## Bi<sub>2</sub>RuFeLa<sub>6</sub> [No. 160]
MS-B86bl results
remark: doubtful: the cell and its end members may not have kept one structure
energy of mixing from La3FeBi and La3RuBi in the R3m structure: -1.631 meV/atom